Formula  Space group  Case  Theory  Result
GeAsSe  Pnna  P substitutional on Se (P_Se)  r2SCAN+rVV10  distance from the P atom to its nearest neighbour, Ge (charge +1) 2.31 Å; displacement of the P atom from the lattice site (charge +1) 0.79 Å; distance from the P atom to its nearest neighbour, Ge (charge 0) 2.30 Å; displacement of the P atom from the lattice site (charge 0) 0.22 Å; distance from the P atom to its nearest neighbour, Ge (charge -1) 2.26 Å; displacement of the P atom from the lattice site (charge -1) 0.14 Å
diamond-cubic germanium  -  interstitial P (Pᵢ)  hybrid DFT (HSE06)  distance from the P atom to its nearest neighbour, Ge (charge +1) 2.21 Å; distance from the P atom to its nearest neighbour, Ge (charge 0) 2.21 Å; distance from the P atom to its nearest neighbour, Ge (charge -1) 2.19 Å